First-principles data

fluorine substituting for oxygen in amorphous gallium zinc oxide with Ga:Zn = 1:5 (averaged over sites) was studied in HISS (remark: a learned potential made the glass; not checked against measurements; a lower hop is often missed; one hop doesn't show how mobile it is), where its minimum migration barrier for a single F hop in the +1 charge state equals 1.49 eV.
an interstitial H2 molecule in amorphous In-Ga-Zn oxide (In:Ga:Zn = 4:2:3) (mean over near-void sites) was studied in HSE06 (remark: a learned potential made the glass; not checked against measurements), where its lowest single-hop diffusion barrier for H2 (q = 0) equals 1.32 eV.
oxygen vacancy in amorphous Ga–Zn–O (Ga:Zn = 1:2) (O coordination 1 Ga + 2 Zn, mean of 8 sites) was studied in HSE06 (remark: a learned potential made the glass; not checked against measurements), where its lowest single-step vacancy migration energy, charge state +2 equals 0.90 eV.
O at an interstitial site in amorphous In-Ga-Zn oxide (In:Ga:Zn = 1:3:6 at. ratio) (averaged over sites) was studied in HSE06 (relaxed in HSE06) (remark: a learned potential made the glass; not checked against measurements; it may sooner change its charge at some sites; a lower hop is often missed), where its lowest single-hop barrier (charge -2, the spare oxide ion moves on) equals 0.79 eV.
Within HSE06, an interstitial O2 molecule in a-InGaO with In:Ga = 1:2 (mean over near-void sites) (remark: a learned potential made the glass; not checked against measurements; it may sooner change its charge at most sites; a lower hop is often missed; one hop doesn't show how mobile it is; the sites that gave a value needn't be typical) is found to have a lowest single-hop diffusion barrier for O2 (q = 0) of 1.59 eV.
an interstitial N2 molecule in a-InGaO with In:Ga = 2:1 (mean over near-void sites) was studied in HISS (remark: a learned potential made the glass; not checked against measurements; a lower hop is often missed; one hop doesn't show how mobile it is), where its lowest single-hop diffusion barrier for N2 (q = 0) equals 2.27 eV.
Within HSE06 (relaxed in HSE06), interstitial H in amorphous In-Al-Zn oxide (In:Al:Zn = 3:1:2) (mean over sites) (remark: a learned potential made the glass; not checked against measurements; in r2SCAN it would probably ionise first at some sites) is found to have a minimum single-hop migration barrier of H among metal sites, q = -1 of 0.75 eV.
Within DD-PBE0, O at an interstitial site in amorphous In-Ga-Zn oxide (In:Ga:Zn = 1:4:1 at. ratio) (averaged over sites) (remark: a learned potential made the glass; not checked against measurements; it may sooner change its charge at some sites; a lower hop is often missed) is found to have a lowest single-hop barrier (charge -2, the spare oxide ion moves on) of 0.90 eV.
Within HSE06, F at an interstitial site in amorphous In-Ga-Zn oxide (In:Ga:Zn = 2:2:1 at. ratio) (averaged over sites) (remark: a learned potential made the glass; not checked against measurements; a lower hop is often missed; one hop doesn't show how mobile it is) is found to have a minimum migration barrier for a single F hop in the -1 charge state of 0.84 eV.
Within HSE06, Cl interstitial in amorphous In-Zn-O (In:Zn = 1:3) (averaged over sites) (remark: a learned potential made the glass; not checked against measurements; a lower hop is often missed; one hop doesn't show how mobile it is) is found to have a minimum migration barrier for a single Cl hop in the -1 charge state of 1.29 eV.